Calculated properties

At the GGA-PBEsol level, GeSiC2 in P-4m2 (+0.5% uniaxial strain along [001]) shows a volume of 11.1 A^3/atom.